Relaxed structures from a DFT study of interstitial C near the interface of SiO2 on 4H-SiC(11-20)

They can include metastable forms and reference structures, such as a clean host or a free molecule. Learned potentials proposed many of the starting structures, and made any amorphous part.

A periodic cell (C81H4O57Si106, charge -2), relaxed in r2SCAN:
248
Lattice="10.6618 0 0 0 10.0772 0 0.455 0.5969 26.1351" pbc="T T T"
C 8.086 2.069 0.548
C 2.84 2.062 0.642
C 4.564 7.049 0.65
C 6.403 9.475 0.64
Si 2.826 0.162 0.67
Si 8.11 0.179 0.707
Si 4.568 5.15 0.695
C 10.048 7.217 0.72
Si 6.362 7.581 0.671
C 1.106 9.594 0.745
Si 1.032 2.688 0.841
Si 6.334 2.69 0.789
C 0.985 4.569 0.808
C 6.352 4.564 0.802
Si 9.959 5.34 0.776
Si 1.164 7.728 0.846
Si 9.042 2.712 2.141
Si 5.461 0.136 2.182
Si 0.162 0.201 2.237
Si 3.709 2.666 2.216
C 7.288 7.089 2.229
Si 3.733 7.713 2.25
Si 9.065 7.767 2.226
C 3.7 9.611 2.225
C 9.04 9.655 2.22
C 5.47 2.028 2.289
C 0.144 2.079 2.342
C 3.706 4.556 2.251
C 9.047 4.611 2.26
Si 1.938 5.198 2.296
Si 7.266 5.206 2.302
C 1.983 7.075 2.348
C 8.151 2.086 3.735
C 6.382 9.611 3.736
Si 2.815 0.168 3.767
Si 8.152 0.194 3.757
C 2.811 2.063 3.774
Si 1.032 2.695 3.839
Si 6.371 2.677 3.797
C 1.042 4.581 3.83
C 6.371 4.568 3.817
Si 4.601 5.2 3.785
Si 9.929 5.215 3.802
C 4.626 7.097 3.778
C 9.933 7.117 3.781
Si 1.052 7.736 3.822
Si 6.396 7.728 3.765
C 1.04 9.62 3.785
Si 0.153 0.176 5.323
Si 5.487 0.171 5.298
C 5.484 2.063 5.333
Si 3.707 2.689 5.312
Si 9.036 2.697 5.303
C 3.711 4.579 5.326
C 9.04 4.585 5.334
Si 1.936 5.217 5.347
Si 7.264 5.212 5.338
C 1.942 7.109 5.349
C 7.271 7.107 5.313
Si 3.719 7.731 5.312
Si 9.043 7.742 5.318
C 3.711 9.617 5.307
C 9.036 9.631 5.304
C 0.146 2.069 5.364
Si 2.824 0.175 6.849
Si 8.149 0.174 6.843
C 4.607 7.109 6.848
Si 6.385 7.737 6.847
C 6.374 9.623 6.84
C 2.815 2.071 6.854
C 8.143 2.072 6.851
Si 1.038 2.697 6.885
Si 6.368 2.693 6.867
C 1.048 4.585 6.882
C 6.375 4.582 6.874
Si 4.6 5.215 6.859
Si 9.933 5.219 6.863
C 9.935 7.114 6.856
Si 1.05 7.739 6.869
C 1.042 9.625 6.863
C 5.478 2.072 8.408
C 10.807 2.078 8.425
Si 3.702 2.695 8.39
Si 9.034 2.701 8.393
C 3.712 4.585 8.4
C 9.045 4.589 8.397
Si 1.938 5.221 8.41
Si 7.27 5.221 8.401
C 1.939 7.113 8.402
C 7.271 7.113 8.386
Si 3.714 7.74 8.384
Si 9.043 7.743 8.387
C 3.708 9.624 8.386
C 9.036 9.63 8.388
Si 0.148 10.263 8.404
Si 5.48 10.255 8.38
C 2.805 2.067 9.92
C 8.137 2.079 9.934
Si 6.363 2.701 9.945
C 6.386 4.588 9.941
Si 4.609 5.217 9.931
Si 9.937 5.224 9.925
C 4.615 7.109 9.906
C 9.945 7.118 9.925
Si 1.059 7.746 9.934
Si 6.388 7.742 9.915
C 1.036 9.634 9.939
C 6.367 9.632 9.927
Si 2.814 10.245 9.923
Si 8.149 10.26 9.923
Si 1.032 2.703 9.961
C 1.051 4.59 9.954
Si 3.69 2.696 11.443
C 7.299 7.119 11.446
Si 3.721 7.733 11.425
C 5.463 2.084 11.492
C 10.791 2.096 11.523
Si 9.022 2.707 11.467
C 3.718 4.579 11.469
C 9.056 4.595 11.464
Si 1.953 5.228 11.483
Si 7.279 5.226 11.466
C 1.948 7.118 11.468
Si 9.067 7.756 11.463
C 3.699 9.618 11.468
C 9.029 9.638 11.46
Si 5.461 10.27 11.469
Si 10.8 10.275 11.47
C 2.755 2.054 12.926
C 4.671 7.057 12.903
C 8.097 2.061 12.999
Si 6.345 2.705 13.046
C 6.398 4.589 13.027
Si 4.617 5.18 13.008
Si 9.971 5.249 12.975
C 9.972 7.131 13.011
Si 1.092 7.763 13.011
Si 6.412 7.759 12.955
C 1.021 9.638 13.011
C 6.331 9.645 12.996
Si 8.106 10.235 12.991
Si 2.792 10.252 12.997
Si 1.038 2.744 13.064
C 1.103 4.641 13.06
Si 3.586 2.616 14.446
Si 8.99 2.75 14.435
Si 3.876 7.703 14.396
C 9.055 4.631 14.486
Si 7.303 5.319 14.503
C 2.093 7.23 14.538
C 7.279 7.178 14.513
Si 9.037 7.722 14.531
C 3.741 9.545 14.489
C 9.011 9.578 14.479
Si 10.718 10.239 14.504
C 5.371 2.058 14.571
C 10.735 2.057 14.578
C 3.743 4.52 14.599
Si 2.011 5.349 14.604
Si 5.465 10.246 14.575
H 8.526 9.961 15.384
H 2.888 2.109 15.644
O 4.772 7.28 15.736
O 0.981 5.081 15.838
O 3.089 9.492 15.828
O 6.214 9.49 15.839
O 5.483 2.715 15.895
O 6.453 5.026 15.872
Si 10.033 5.329 15.921
O 9.714 6.94 15.865
O 0.588 9.503 15.865
O 8.468 2.356 15.958
O 0.361 2.453 15.983
Si 5.002 4.307 15.999
Si 6.305 7.845 15.972
Si 1.803 8.436 15.959
Si 9.707 2.812 16.931
O 9.622 4.43 17.225
O 1.654 7.646 17.35
O 4.364 4.651 17.434
O 6.921 7.523 17.443
O 9.712 2.029 18.306
Si 1.706 7.847 18.946
Si 7.119 8.188 18.92
Si 4.547 4.283 18.99
O 8.561 8.945 18.977
O 5.807 9.131 19.129
O 4.186 2.743 19.227
O 3.293 8.054 19.228
O 0.595 8.969 19.339
O 6.091 4.431 19.412
O 3.574 10.441 19.692
O 1.356 6.532 19.818
Si 9.323 2.153 19.869
O 3.625 5.223 19.899
Si 4.366 9.073 19.869
O 7.761 2.501 20.03
Si 9.8 9.26 20.003
O 1.776 2.305 20.089
O 7.142 7.134 20.136
Si 3.305 1.838 20.219
O 9.679 0.714 20.474
O 10.146 3.295 20.632
Si 6.883 3.706 20.631
Si 2.397 5.759 20.803
Si 0.963 3.105 21.264
O 7.743 4.886 21.302
O 9.666 8.42 21.364
O 4.624 8.675 21.41
O 1.603 4.567 21.492
Si 7.128 6.35 21.554
O 3.706 1.907 21.776
O 5.903 3.162 21.764
O 2.997 6.698 21.981
O 5.604 6.333 22.116
Si 4.404 7.396 22.376
O 1.04 2.252 22.582
Si 5.005 2.191 22.678
O 8.041 6.995 22.707
Si 8.919 8.34 22.793
O 5.769 0.813 22.991
O 7.914 9.558 23.096
Si 7.069 0.58 23.937
O 4.433 7.903 23.905
O 10.039 8.196 23.939
O 7.849 1.98 23.983
O 10.046 3.281 23.989
O 4.648 2.903 24.066
Si 0.885 2.531 24.225
O 2.206 3.608 24.376
O 7.677 4.508 24.422
O 1.272 0.854 24.462
Si 8.644 3.17 24.747
Si 3.632 3.554 25.141
Si 3.989 8.359 25.387
Si 10.251 8.943 25.357
O 6.406 10.337 25.401
O 4.262 5.035 25.538
Si 7.833 5.728 25.504
O 7.5 7.36 25.488
O 3.892 9.988 25.525
C 0.955 10.136 25.508
O 9.05 10.056 25.488
O 9.453 5.575 25.656
O 2.486 7.772 25.681
H 6.009 2.834 25.776
O 0.554 2.602 25.891
H 1.961 5.517 26.05

A periodic cell (C81H4O57Si106, charge -2), relaxed in r2SCAN:
248
Lattice="10.6618 0 0 0 10.0772 0 0.455 0.5969 26.1351" pbc="T T T"
Si 2.725 0.173 0.446
C 8.1 2.086 0.54
C 2.88 2.055 0.584
C 6.463 9.504 0.613
Si 8.171 0.178 0.721
C 0.938 4.64 0.728
Si 4.581 5.162 0.742
C 4.575 7.034 0.685
C 10.062 7.251 0.698
Si 6.346 7.608 0.663
Si 6.323 2.698 0.802
C 6.349 4.568 0.817
Si 9.935 5.383 0.769
Si 1.165 7.746 0.9
C 1.06 9.591 0.881
Si 1.332 2.899 1.257
Si 9.032 2.728 2.132
Si 5.447 0.158 2.163
Si 3.626 2.705 2.225
C 7.282 7.108 2.222
Si 9.061 7.789 2.212
C 3.71 9.622 2.175
Si 0.141 0.188 2.284
C 0.073 2.039 2.285
C 5.458 2.046 2.287
C 3.733 4.59 2.272
C 9.047 4.632 2.266
Si 1.932 5.134 2.284
Si 7.263 5.222 2.306
Si 3.727 7.742 2.254
C 9.022 9.66 2.264
C 1.99 7.075 2.377
Si 2.835 0.16 3.73
C 8.146 2.102 3.736
Si 1.086 2.737 3.722
C 6.376 9.627 3.742
Si 8.137 0.208 3.768
C 2.836 2.032 3.806
Si 6.362 2.687 3.786
C 1.021 4.614 3.85
C 6.37 4.581 3.826
Si 4.603 5.22 3.786
Si 9.93 5.233 3.807
C 4.628 7.113 3.794
C 9.927 7.133 3.777
Si 1.058 7.741 3.825
Si 6.391 7.746 3.763
C 1.046 9.624 3.817
Si 0.161 0.204 5.322
Si 5.479 0.175 5.285
C 0.161 2.089 5.332
C 5.486 2.069 5.338
Si 3.706 2.683 5.307
Si 9.052 2.706 5.285
C 3.704 4.582 5.333
C 9.033 4.594 5.34
Si 1.925 5.226 5.343
Si 7.263 5.216 5.335
C 7.272 7.115 5.319
Si 3.721 7.737 5.315
Si 9.043 7.753 5.306
C 3.71 9.613 5.312
C 9.037 9.643 5.318
C 1.945 7.117 5.369
Si 2.817 0.179 6.835
Si 8.148 0.187 6.841
Si 6.378 7.739 6.842
C 6.371 9.626 6.847
C 2.813 2.073 6.86
C 8.149 2.08 6.85
Si 1.034 2.7 6.856
Si 6.373 2.697 6.855
C 1.042 4.589 6.891
C 6.371 4.587 6.88
Si 4.595 5.214 6.857
Si 9.932 5.222 6.855
C 4.606 7.107 6.862
C 9.932 7.12 6.86
Si 1.048 7.745 6.871
C 1.038 9.631 6.877
C 5.475 2.075 8.408
C 10.805 2.079 8.423
Si 3.694 2.696 8.382
Si 9.032 2.702 8.384
C 3.706 4.584 8.408
C 9.039 4.591 8.404
Si 1.931 5.216 8.408
Si 7.263 5.219 8.396
C 1.935 7.114 8.417
C 7.268 7.115 8.393
Si 3.712 7.735 8.378
Si 9.043 7.742 8.385
C 3.702 9.623 8.393
C 9.031 9.63 8.396
Si 0.146 10.264 8.396
Si 5.477 10.257 8.377
C 2.801 2.069 9.923
C 8.134 2.077 9.936
Si 6.358 2.698 9.94
C 6.374 4.587 9.949
Si 4.598 5.214 9.93
Si 9.93 5.22 9.925
C 4.605 7.108 9.916
C 9.936 7.116 9.934
Si 1.046 7.742 9.936
Si 6.38 7.738 9.915
C 6.36 9.628 9.932
Si 2.805 10.253 9.92
Si 8.138 10.259 9.92
Si 1.027 2.701 9.953
C 1.043 4.589 9.961
C 1.027 9.633 9.95
Si 3.679 2.69 11.442
Si 3.715 7.723 11.433
C 5.455 2.077 11.495
C 10.784 2.092 11.527
Si 9.014 2.702 11.465
C 3.707 4.573 11.477
C 9.046 4.59 11.47
Si 1.94 5.221 11.486
Si 7.268 5.217 11.47
C 1.94 7.115 11.477
C 7.291 7.115 11.455
Si 9.062 7.746 11.463
C 3.689 9.614 11.47
C 9.018 9.633 11.469
Si 5.455 10.262 11.458
Si 10.794 10.27 11.481
C 2.743 2.046 12.929
C 4.657 7.046 12.913
C 8.091 2.057 13.005
Si 6.338 2.698 13.044
C 6.386 4.581 13.035
Si 4.604 5.169 13.012
Si 9.956 5.241 12.98
C 9.96 7.124 13.02
Si 6.392 7.749 12.957
Si 1.08 7.754 13.019
C 1.007 9.63 13.025
C 6.315 9.64 12.999
Si 2.772 10.243 12.995
Si 8.093 10.237 12.994
Si 1.026 2.736 13.069
C 1.088 4.633 13.067
Si 3.573 2.605 14.448
Si 8.979 2.742 14.445
Si 3.858 7.692 14.401
C 9.04 4.621 14.495
Si 7.286 5.309 14.512
C 2.078 7.218 14.547
C 7.265 7.17 14.512
Si 9.025 7.71 14.54
C 3.725 9.533 14.489
C 8.994 9.567 14.482
Si 10.703 10.228 14.519
C 10.724 2.047 14.594
C 5.361 2.051 14.574
C 3.728 4.509 14.602
Si 1.995 5.336 14.611
Si 5.453 10.234 14.581
H 8.503 9.946 15.386
H 2.883 2.095 15.649
O 4.752 7.274 15.743
O 0.965 5.067 15.846
O 3.065 9.492 15.82
O 6.198 9.48 15.843
O 5.48 2.703 15.89
O 6.429 5.022 15.88
Si 10.017 5.317 15.931
O 9.699 6.928 15.874
O 0.566 9.483 15.879
O 8.45 2.346 15.966
O 0.341 2.436 16.006
Si 4.983 4.292 16.002
Si 6.287 7.832 15.968
Si 1.788 8.422 15.969
Si 9.682 2.8 16.95
O 9.605 4.42 17.235
O 4.318 4.6 17.431
O 6.91 7.498 17.427
O 1.653 7.623 17.355
O 9.665 2.025 18.33
Si 7.091 8.127 18.918
Si 4.513 4.229 18.987
Si 1.683 7.768 18.96
O 8.534 8.877 18.995
O 5.78 9.062 19.146
O 4.05 2.721 19.253
O 6.082 4.317 19.334
O 3.261 7.986 19.267
O 0.565 8.876 19.364
O 3.595 10.379 19.684
O 1.335 6.423 19.796
Si 9.283 2.082 19.899
O 3.65 5.214 19.903
Si 4.348 8.996 19.901
Si 9.772 9.175 20.026
O 7.726 2.421 20.097
O 7.086 7.038 20.092
O 1.702 2.082 20.191
Si 3.274 1.741 20.258
O 9.663 0.639 20.471
Si 6.844 3.663 20.613
O 10.116 3.205 20.692
Si 2.387 5.679 20.797
Si 0.933 2.987 21.297
O 7.702 4.845 21.282
O 9.632 8.338 21.385
O 4.585 8.61 21.447
O 1.644 4.423 21.453
Si 7.043 6.296 21.531
O 5.774 3.211 21.699
O 3.685 1.799 21.813
O 2.926 6.633 21.987
O 5.512 6.232 22.056
Si 4.346 7.311 22.399
O 0.934 2.221 22.706
Si 4.982 2.215 22.681
O 7.88 7.019 22.681
Si 8.856 8.289 22.808
O 5.896 0.936 22.982
O 7.986 9.605 23.102
Si 7.199 0.685 23.919
O 8.104 2.03 23.908
O 4.409 7.768 23.928
O 4.569 2.958 24.025
O 9.905 8.01 23.978
Si 0.861 2.857 24.199
O 10.132 3.667 24.246
O 2.181 3.78 24.399
O 7.644 4.532 24.431
O 0.997 9.704 24.693
Si 8.667 3.261 24.817
Si 3.627 3.607 25.173
Si 10.329 8.897 25.26
O 0.657 1.799 25.409
Si 4.004 8.284 25.418
O 6.546 10.482 25.377
Si 7.773 5.766 25.516
O 7.431 7.386 25.459
O 4.044 9.894 25.517
C 1.489 0.644 25.572
O 4.279 5.07 25.557
O 9.267 10.092 25.551
O 9.375 5.646 25.69
O 2.491 7.766 25.744
H 6.019 2.864 25.761
H 1.899 5.583 25.966

A periodic cell (C81H4O57Si106, charge -1, net moment 1 μB), relaxed in r2SCAN:
248
Lattice="10.6618 0 0 0 10.0772 0 0.455 0.5969 26.1351" pbc="T T T"
C 0.907 9.117 0.134
C 2.951 2.143 0.542
C 8.144 2.102 0.528
C 6.492 9.51 0.627
Si 2.925 0.244 0.68
Si 8.214 0.188 0.705
Si 4.59 5.193 0.728
C 4.592 7.077 0.666
C 10.009 7.067 0.685
Si 1.154 7.447 0.737
Si 6.378 7.616 0.674
Si 1.023 2.239 0.761
Si 6.363 2.697 0.777
C 0.925 4.388 0.817
C 6.342 4.573 0.838
Si 9.926 5.208 0.8
C 1.131 0.215 0.893
Si 5.51 0.14 2.186
Si 3.727 2.693 2.172
Si 9.029 2.725 2.18
C 7.292 7.098 2.235
Si 3.728 7.716 2.236
Si 9.09 7.731 2.201
C 3.751 9.61 2.228
C 9.079 9.627 2.245
C 5.492 2.03 2.277
C 3.699 4.568 2.25
C 9.015 4.596 2.312
Si 1.899 5.122 2.26
Si 7.257 5.213 2.322
C 1.973 7.051 2.32
Si 0.16 0.246 2.39
C 0.087 2.103 2.39
C 2.813 2.065 3.74
Si 2.832 0.167 3.76
Si 8.167 0.172 3.769
C 8.14 2.065 3.753
Si 1.029 2.71 3.828
Si 6.369 2.672 3.798
C 1.042 4.582 3.846
C 6.358 4.566 3.832
Si 4.588 5.202 3.788
Si 9.928 5.203 3.816
C 4.621 7.099 3.778
C 9.936 7.102 3.783
Si 1.054 7.716 3.809
Si 6.398 7.724 3.768
C 6.4 9.604 3.752
C 1.063 9.596 3.859
Si 5.493 0.162 5.297
C 5.479 2.054 5.334
Si 3.702 2.679 5.294
Si 9.039 2.682 5.306
C 3.705 4.57 5.332
C 9.036 4.572 5.35
Si 1.936 5.21 5.349
Si 7.261 5.201 5.343
C 7.273 7.097 5.321
Si 3.72 7.726 5.31
Si 9.048 7.727 5.313
C 3.72 9.614 5.314
C 9.046 9.617 5.326
Si 0.166 0.164 5.36
C 0.153 2.058 5.368
C 1.946 7.1 5.351
C 2.815 2.059 6.848
Si 6.381 7.722 6.848
Si 2.823 0.165 6.85
Si 8.151 0.166 6.852
C 8.144 2.06 6.858
Si 1.038 2.686 6.885
Si 6.368 2.681 6.864
C 1.044 4.574 6.89
C 6.372 4.571 6.882
Si 4.598 5.201 6.86
Si 9.93 5.204 6.87
C 4.605 7.097 6.852
C 9.936 7.101 6.862
Si 1.052 7.725 6.873
C 1.048 9.611 6.897
C 6.376 9.61 6.851
C 5.477 2.058 8.409
C 10.806 2.062 8.431
Si 3.7 2.681 8.383
Si 9.031 2.685 8.397
C 3.709 4.57 8.404
C 9.04 4.574 8.408
Si 1.934 5.204 8.415
Si 7.265 5.204 8.404
C 1.94 7.099 8.412
C 7.27 7.099 8.392
Si 3.715 7.721 8.382
Si 9.046 7.725 8.392
C 3.707 9.609 8.395
C 9.035 9.614 8.4
Si 0.15 10.245 8.415
Si 5.482 10.241 8.387
C 2.804 2.054 9.918
C 8.135 2.061 9.94
Si 6.36 2.683 9.948
C 6.377 4.572 9.948
Si 4.601 5.199 9.934
Si 9.933 5.205 9.933
C 4.609 7.093 9.912
C 9.94 7.1 9.934
Si 1.05 7.726 9.941
Si 6.384 7.723 9.92
C 6.364 9.613 9.933
Si 2.809 10.239 9.928
Si 8.141 10.243 9.93
Si 1.03 2.687 9.965
C 1.046 4.574 9.96
C 1.031 9.617 9.957
Si 3.683 2.676 11.445
Si 3.719 7.709 11.436
C 5.458 2.063 11.496
C 10.787 2.077 11.529
Si 9.017 2.688 11.473
C 3.711 4.558 11.473
C 9.049 4.576 11.471
Si 1.944 5.207 11.489
Si 7.272 5.203 11.474
C 1.945 7.1 11.474
C 7.295 7.1 11.452
Si 9.066 7.732 11.468
C 3.694 9.599 11.47
C 9.022 9.618 11.471
Si 5.458 10.248 11.465
Si 10.798 10.254 11.489
C 2.748 2.031 12.927
C 4.661 7.033 12.91
C 8.095 2.044 13.006
Si 6.342 2.685 13.05
C 6.391 4.567 13.031
Si 4.609 5.156 13.012
Si 9.962 5.228 12.983
C 9.966 7.11 13.017
Si 1.085 7.74 13.021
Si 6.396 7.735 12.957
C 1.011 9.616 13.025
C 6.318 9.626 13
Si 2.777 10.23 13
Si 8.096 10.223 12.999
Si 1.031 2.722 13.073
C 1.093 4.619 13.065
Si 8.985 2.729 14.449
Si 3.863 7.678 14.403
Si 3.577 2.592 14.45
C 9.047 4.608 14.493
Si 7.295 5.295 14.508
C 2.083 7.204 14.544
C 7.272 7.154 14.503
Si 9.031 7.697 14.54
C 3.731 9.519 14.492
C 8.998 9.553 14.482
Si 10.706 10.217 14.52
C 5.366 2.037 14.58
C 10.729 2.035 14.593
C 3.733 4.495 14.595
Si 2.001 5.323 14.612
Si 5.458 10.219 14.589
H 8.509 9.931 15.388
H 2.879 2.082 15.645
O 4.762 7.255 15.737
O 0.97 5.052 15.843
O 3.071 9.474 15.821
O 6.207 9.458 15.843
O 5.472 2.692 15.896
O 6.44 5.002 15.871
Si 10.023 5.305 15.933
O 9.706 6.916 15.869
O 0.571 9.477 15.876
O 8.457 2.332 15.969
O 0.347 2.424 16.002
Si 4.988 4.286 15.997
Si 6.299 7.809 15.963
Si 1.788 8.41 15.967
Si 9.691 2.787 16.951
O 9.611 4.407 17.234
O 4.322 4.634 17.412
O 6.943 7.455 17.405
O 1.629 7.613 17.35
O 9.686 2.016 18.333
Si 1.654 7.829 18.948
Si 7.106 8.101 18.89
Si 4.502 4.337 18.984
O 8.529 8.881 18.976
O 5.794 9.027 19.08
O 3.208 8.134 19.241
O 3.883 2.912 19.325
O 6.075 4.317 19.32
O 0.533 8.93 19.34
O 3.792 10.514 19.604
O 3.734 5.446 19.849
O 1.336 6.494 19.809
Si 4.375 9.057 19.848
Si 9.293 2.102 19.898
Si 9.747 9.203 20.017
O 7.741 2.457 20.083
O 7.095 7.033 20.084
O 1.672 1.942 20.238
Si 3.274 1.774 20.265
O 9.621 0.655 20.492
Si 6.837 3.678 20.602
O 10.149 3.218 20.68
Si 2.431 5.753 20.759
Si 0.974 2.99 21.259
O 1.76 4.401 21.296
O 7.677 4.855 21.3
O 9.613 8.359 21.375
O 4.588 8.656 21.396
Si 7.028 6.312 21.53
O 5.767 3.203 21.68
O 3.678 1.788 21.825
O 2.921 6.681 21.999
O 5.499 6.277 22.064
Si 4.346 7.378 22.37
Si 4.97 2.231 22.677
O 1.021 2.375 22.745
O 7.859 7.041 22.682
Si 8.835 8.308 22.792
O 5.878 0.961 23.027
O 7.972 9.623 23.122
Si 7.19 0.703 23.939
O 8.104 2.043 23.942
O 10.001 3.861 23.886
O 4.44 7.915 23.884
O 4.542 2.993 24.01
O 9.886 8.01 23.959
Si 0.844 3.272 24.083
O 2.244 4.105 24.285
O 7.552 4.559 24.424
Si 8.683 3.351 24.727
O 1.024 9.613 24.899
Si 3.641 3.752 25.112
Si 10.284 8.814 25.297
Si 3.974 8.287 25.39
O 6.514 10.464 25.401
O 0.65 2.565 25.494
O 4.358 5.166 25.503
Si 7.761 5.756 25.528
O 7.486 7.384 25.491
O 9.274 10.07 25.542
O 3.833 9.923 25.562
O 9.356 5.476 25.713
O 2.573 7.462 25.652
H 6.042 2.856 25.753
H 1.878 5.373 26.06

A periodic cell (C81H4O57Si106), relaxed in r2SCAN:
248
Lattice="10.6618 0 0 0 10.0772 0 0.455 0.5969 26.1351" pbc="T T T"
C 8.111 2.096 0.523
Si 2.848 0.164 0.642
C 2.832 2.078 0.592
C 6.45 9.502 0.614
Si 8.152 0.192 0.711
Si 4.581 5.171 0.731
C 4.563 7.054 0.671
Si 6.352 7.608 0.672
C 1.116 9.565 0.728
Si 1.028 2.642 0.777
Si 6.34 2.707 0.774
C 0.947 4.533 0.792
C 6.344 4.579 0.827
Si 9.926 5.325 0.808
C 10.046 7.19 0.755
Si 1.16 7.685 0.886
Si 9.03 2.708 2.141
Si 5.474 0.139 2.171
Si 0.156 0.157 2.22
Si 3.705 2.664 2.195
C 7.277 7.094 2.231
Si 9.05 7.758 2.245
C 3.705 9.613 2.215
C 9.039 9.645 2.235
C 0.136 2.041 2.267
C 5.471 2.028 2.265
C 3.691 4.549 2.252
C 9.034 4.598 2.284
Si 1.92 5.168 2.293
Si 7.256 5.207 2.318
Si 3.732 7.711 2.256
C 1.983 7.051 2.365
C 2.804 2.051 3.748
C 8.144 2.074 3.726
C 6.377 9.604 3.733
Si 2.817 0.158 3.759
Si 8.147 0.182 3.765
Si 1.024 2.671 3.8
Si 6.361 2.67 3.79
C 1.027 4.557 3.822
C 6.357 4.561 3.823
Si 4.587 5.191 3.792
Si 9.918 5.201 3.817
C 4.618 7.091 3.783
C 9.924 7.104 3.791
Si 1.043 7.716 3.833
Si 6.388 7.721 3.774
C 1.039 9.602 3.771
Si 0.145 0.16 5.315
Si 5.477 0.157 5.292
C 5.473 2.05 5.322
C 0.138 2.051 5.332
Si 3.694 2.674 5.301
Si 9.026 2.683 5.299
C 3.696 4.564 5.326
C 9.027 4.57 5.34
Si 1.922 5.194 5.347
Si 7.25 5.198 5.345
C 7.261 7.094 5.319
Si 3.708 7.716 5.318
Si 9.033 7.724 5.325
C 3.7 9.604 5.303
C 9.026 9.615 5.309
C 1.931 7.09 5.354
Si 2.808 0.159 6.846
Si 8.137 0.163 6.848
C 2.803 2.053 6.841
C 8.134 2.057 6.844
C 6.361 9.606 6.84
Si 1.026 2.677 6.87
Si 6.357 2.677 6.863
C 1.03 4.566 6.879
C 6.361 4.566 6.875
Si 4.586 5.196 6.864
Si 9.918 5.2 6.871
C 4.592 7.091 6.851
C 9.922 7.097 6.862
Si 1.036 7.719 6.877
Si 6.367 7.718 6.852
C 1.03 9.607 6.858
C 5.465 2.054 8.401
C 10.795 2.057 8.412
Si 3.687 2.676 8.384
Si 9.019 2.681 8.393
C 3.696 4.565 8.399
C 9.027 4.569 8.402
Si 1.921 5.198 8.414
Si 7.252 5.199 8.406
C 1.925 7.094 8.408
C 7.256 7.094 8.389
Si 3.701 7.716 8.385
Si 9.031 7.721 8.397
C 3.691 9.604 8.386
C 9.021 9.609 8.389
Si 5.467 10.236 8.385
Si 10.798 10.24 8.398
C 2.792 2.049 9.912
C 8.124 2.057 9.931
Si 6.348 2.678 9.947
C 6.364 4.567 9.944
Si 4.588 5.195 9.937
Si 9.92 5.2 9.934
C 4.595 7.089 9.91
C 9.926 7.096 9.931
Si 1.036 7.721 9.941
Si 6.37 7.719 9.923
C 1.017 9.613 9.94
C 6.351 9.608 9.927
Si 2.796 10.234 9.926
Si 8.128 10.238 9.927
Si 1.018 2.681 9.959
C 1.033 4.568 9.953
Si 3.671 2.672 11.445
Si 3.706 7.705 11.439
C 5.447 2.058 11.491
C 10.776 2.072 11.52
Si 9.005 2.683 11.471
C 3.698 4.554 11.471
C 9.037 4.571 11.466
Si 1.932 5.202 11.489
Si 7.259 5.199 11.476
C 1.931 7.096 11.47
C 7.282 7.096 11.452
Si 9.052 7.727 11.47
C 3.68 9.595 11.465
C 9.009 9.613 11.464
Si 5.445 10.243 11.465
Si 10.785 10.25 11.484
C 2.737 2.027 12.924
C 4.649 7.028 12.91
C 8.084 2.039 13.001
Si 6.331 2.68 13.05
C 6.379 4.563 13.031
Si 4.597 5.151 13.016
Si 9.95 5.223 12.983
C 9.953 7.106 13.015
Si 1.072 7.736 13.022
Si 6.384 7.731 12.963
C 0.999 9.612 13.019
C 6.306 9.622 12.998
Si 2.765 10.225 13
Si 8.084 10.219 12.997
Si 1.019 2.718 13.072
C 1.081 4.614 13.061
Si 8.972 2.724 14.449
Si 3.853 7.673 14.407
Si 3.566 2.586 14.451
C 9.035 4.603 14.491
Si 7.284 5.291 14.511
C 2.072 7.199 14.543
C 7.26 7.151 14.509
Si 9.019 7.693 14.542
C 3.72 9.514 14.49
C 8.986 9.549 14.479
Si 10.695 10.211 14.52
C 5.354 2.032 14.578
C 10.717 2.029 14.594
C 3.722 4.49 14.599
Si 1.99 5.318 14.613
Si 5.447 10.214 14.591
H 8.496 9.928 15.383
H 2.865 2.072 15.643
O 4.752 7.251 15.742
O 0.958 5.046 15.842
O 3.059 9.471 15.818
O 6.196 9.456 15.845
O 5.463 2.686 15.894
O 6.429 4.998 15.874
Si 10.012 5.301 15.932
O 9.697 6.912 15.868
O 0.559 9.465 15.874
O 8.441 2.328 15.966
O 0.331 2.419 16.003
Si 4.98 4.279 16.002
Si 6.288 7.808 15.975
Si 1.78 8.403 15.969
Si 9.673 2.785 16.951
O 9.596 4.405 17.233
O 4.328 4.616 17.428
O 6.926 7.466 17.428
O 1.64 7.605 17.354
O 9.658 2.023 18.339
Si 7.125 8.108 18.912
Si 4.509 4.301 18.994
Si 1.686 7.81 18.952
O 8.56 8.87 18.982
O 5.819 9.042 19.133
O 3.254 8.073 19.24
O 3.923 2.855 19.318
O 0.579 8.93 19.345
O 6.079 4.309 19.353
O 3.727 10.464 19.632
O 1.352 6.487 19.829
Si 9.282 2.096 19.907
O 3.726 5.379 19.883
Si 4.38 9.036 19.865
Si 9.787 9.202 20.009
O 7.728 2.431 20.127
O 7.136 7.049 20.122
O 1.664 1.974 20.25
Si 3.26 1.755 20.266
O 9.642 0.651 20.491
Si 6.837 3.668 20.633
O 10.128 3.217 20.698
Si 2.43 5.729 20.781
Si 0.95 2.996 21.282
O 7.693 4.84 21.323
O 1.729 4.406 21.359
O 9.672 8.363 21.378
O 4.583 8.646 21.421
Si 7.089 6.313 21.559
O 5.774 3.208 21.733
O 3.67 1.784 21.828
O 2.954 6.641 22.022
O 5.567 6.304 22.122
Si 4.366 7.361 22.382
Si 4.97 2.19 22.673
O 7.979 6.997 22.712
O 0.967 2.35 22.762
Si 8.91 8.304 22.793
O 5.879 0.908 22.992
O 7.993 9.582 23.133
Si 7.184 0.665 23.911
O 8.075 2.023 23.919
O 4.413 7.873 23.915
O 4.552 2.9 24.049
O 10.029 3.787 24.041
O 10.007 8.098 23.963
Si 0.848 3.139 24.159
O 2.229 4.006 24.345
O 7.587 4.555 24.443
O 1.62 10.476 24.444
Si 8.645 3.297 24.742
Si 3.643 3.656 25.128
Si 3.997 8.336 25.395
Si 10.255 8.839 25.363
C 1.093 9.979 25.421
O 6.517 10.463 25.384
O 4.319 5.087 25.544
Si 7.773 5.777 25.519
O 7.463 7.403 25.479
O 9.234 10.104 25.537
O 3.98 9.964 25.559
O 0.706 2.517 25.66
H 6.02 2.868 25.748
O 9.381 5.626 25.706
O 2.475 7.779 25.699
H 1.917 5.527 26.049
